Computed values

At the DFT-r2SCAN level, NiRhRu (No. 156) shows a mean density of states in a window of roughly ±0.2 eV centred on E_F of 1.240 states/eV per atom, a mean Fermi velocity ⟨v_F⟩ of 3.989 10⁵ m/s and a spin polarization P close to the Fermi level of -15.25 %. According to DFT-PBEsol, Co₃Zr₃Ge₂Si (No. 174) has a mean density of states in a window of roughly ±0.2 eV centred on E_F of 0.708 states/eV per atom, a spin polarization P close to the Fermi level of 5.05 % and a maximum atom-resolved spin moment of 0.172 μ_B. At the DFT-r2SCAN level, discandium carbide (Sc₂C) (No. 164) shows a mean density of states in a window of roughly ±0.2 eV centred on E_F of 0.757 states/eV per atom and a mean Fermi velocity ⟨v_F⟩ of 2.221 10⁵ m/s. At the DFT-r2SCAN level, MoTiC₂ (No. 166) (+1.2% uniaxial deformation along [0001]) shows a mean density of states in a window of roughly ±0.2 eV centred on E_F of 0.314 states/eV per atom, a mean Fermi velocity ⟨v_F⟩ of 5.387 10⁵ m/s, a strain-induced change in total energy of 2.186 meV/atom and a longitudinal stress in uniaxial tension (+) or compression (−) of 5.920 GPa. At the optB86b-vdW level, Al₅Ta₃ (No. 47) shows a mean density of states in a window of roughly ±0.2 eV centred on E_F of 0.489 states/eV per atom. At the DFT-PBE level, GePb₄C (No. 8) shows a mean density of states in a window of roughly ±0.2 eV centred on E_F of 0.344 states/eV per atom. According to DFT (LDA), YGa3 (Pm-3m) has a mean density of states in a window of roughly ±0.2 eV centred on E_F of 0.380 states/eV per atom. According to DFT-PBE, TiZrN₂ (No. 12) has a mean density of states in a window of roughly ±0.2 eV centred on E_F of 0.417 states/eV per atom.